Simulation summary

lanthanum platinum germanide LaPtGe₂ (space group Cmcm, #63); r2SCAN; per-axis rms displacement of La atoms from equilibrium at 298 K 0.081 Å; per-axis rms displacement of Pt atoms from equilibrium at 298 K 0.078 Å; per-axis rms displacement of Ge atoms from equilibrium at 298 K 0.090 Å
silver manganese tin telluride Ag₂MnSnTe₄ (space group I4̄2m, #121); r²SCAN+rVV10; F_vib including zero-point energy at 50 K 18 meV atom⁻¹; F_vib including zero-point energy at 100 K 9 meV atom⁻¹; F_vib including zero-point energy at 200 K -23 meV atom⁻¹; F_vib including zero-point energy at 298 K -66 meV atom⁻¹; F_vib including zero-point energy at 600 K -243 meV atom⁻¹; F_vib including zero-point energy at 1000 K -537 meV atom⁻¹
Ge1 O1 Sr3 (space group Imma, #74), holes; HSE06 + SOC; thermoelectric power (TEP) at 900 K with doping of 1e+18 per cubic centimetre 222 μV/K; thermoelectric power (TEP) at 900 K with doping of 1e+19 per cubic centimetre 349 μV/K; thermoelectric power (TEP) at 900 K with doping of 1e+20 per cubic centimetre 189 μV/K; thermoelectric power (TEP) at 900 K with doping of 1e+21 per cubic centimetre 76 μV/K
Sc₂Se₃ (scandium(III) selenide) (space group C2/m, #12), holes; r²SCAN + SOC (remark: The undoped crystal's own electrons and holes change the coefficient by 10 μV/K or more up to 10¹⁸ per cm³ at 900 K, and the second set's often at heavier doping and lower temperature too. Those values hang on the gap, and on giving electrons and holes the same relaxation time. r2SCAN usually makes a gap too narrow. HSE06 gives these bands a gap of 1.24 eV); maximum power factor divided by relaxation time at room temperature 5.0 ×10¹⁰ W/(m K² s); maximum power factor divided by relaxation time at 600 K 13 ×10¹⁰ W/(m K² s); maximum power factor divided by relaxation time at 900 K 24 ×10¹⁰ W/(m K² s)
As3 Br1 O6 Pb2 (space group P2₁/m, #11), holes; r²SCAN + SOC; maximum power factor divided by relaxation time at room temperature 6.6 ×10¹⁰ W/(m K² s); maximum power factor divided by relaxation time at 600 K 8.5 ×10¹⁰ W/(m K² s); maximum power factor divided by relaxation time at 900 K 11 ×10¹⁰ W/(m K² s)
F4 Ge2 O1 (space group Cc, #9); r²SCAN+rVV10 (remark: has imaginary modes); most negative phonon frequency -18 1/cm; phonon cut-off frequency ν_max 969 1/cm; ωLO,max at Γ 969 1/cm
SrPt5 (space group P6/mmm); r2SCAN; electron-phonon coupling strength 0.33; relative contribution of the three lowest phonon branches to λ 31 %; superconducting transition temperature 0.00 K; anisotropic superconducting transition temperature 0.00 K; γ (with electron-phonon mass enhancement) 9.5 mJ/(K² mol of formula units); Fermi-level density of states g(EF) summed over spin 0.51 per eV per atom
Ba2MoO5 (space group P1); r2SCAN; electronic dielectric constant 3.33; vibrational part of the static dielectric constant 6.57; index of refraction 1.82; n_max − n_min 0.062; sub-gap reflectivity R 0.085; optical polarizability 16.2 Å³ per formula unit
wurtzite boron phosphide; r2SCAN; square of the largest thickness-shear coupling factor k 0.2 %; highest e31,f under substrate clamping 0.19 C/m²; maximum energy harvesting figure of merit 0.5 GPa
Ba3MgRhO6 (space group R-3c); r2SCAN; F_vib including zero-point energy at 50 K 51 meV atom⁻¹; F_vib including zero-point energy at 100 K 48 meV atom⁻¹; F_vib including zero-point energy at 200 K 36 meV atom⁻¹; F_vib including zero-point energy at 298 K 14 meV atom⁻¹; F_vib including zero-point energy at 600 K -90 meV atom⁻¹; F_vib including zero-point energy at 1000 K -287 meV atom⁻¹
BaSrGaGeN (space group P21/m); HSE06 + SOC; relaxation-time-normalized electrical conductivity of the undoped crystal along its most conductive axis at room temperature 0.0064 ×10¹⁸ per Ω m s; relaxation-time-normalized electrical conductivity of the undoped crystal along its most conductive axis at 600 K 0.61 ×10¹⁸ per Ω m s; relaxation-time-normalized electrical conductivity of the undoped crystal along its most conductive axis at 900 K 3.5 ×10¹⁸ per Ω m s; undoped electrical conductivity normalised by relaxation time τ (second principal axis, 300 K) 0.0015 ×10¹⁸ per Ω m s; undoped electrical conductivity normalised by relaxation time τ (second principal axis, 600 K) 0.14 ×10¹⁸ per Ω m s; undoped electrical conductivity normalised by relaxation time τ (second principal axis, 900 K) 0.74 ×10¹⁸ per Ω m s
BaSeO₄ (barium selenate) (space group P2₁/c, #14); r2SCAN; gravimetric heat capacity at constant volume (298 K) 0.404 J g⁻¹ K⁻¹
Hf2(CN2)N2 (space group P-3m1); r2SCAN; mean force-constant self-term for Hf 349 N/m; mean force-constant self-term for C 865 N/m; mean force-constant self-term for N 398 N/m
Ga₂Te₅ (digallium pentatelluride) (space group C2/m, #12), 300 K; r²SCAN+rVV10; κ_lat 2.7 W/(m·K); lattice thermal conductivity κl in the absence of isotopic disorder 2.7 W/(m·K); lattice thermal conductivity at a grain size of 100 nm 1.9 W/(m·K); phononic thermal diffusivity 2.2 mm²/s; CV 1.25 MJ/(m³ K); anharmonic phonon line width in % of frequency (heat-capacity-weighted average) 2.0
AlOCl (space group Pmmn), at 600 K; r²SCAN+rVV10; lattice contribution to the thermal conductivity parallel to a 14 W/(m·K); b-axis lattice thermal conductivity 12 W/(m·K); κL,c 1.8 W/(m·K)
Ba2Ca2P2O (space group I4/mmm); r²SCAN+rVV10; root-mean-square displacement of oxygen along the c axis at 298 K 0.108 Å; O RMS displacement ⊥ c at 298 K 0.077 Å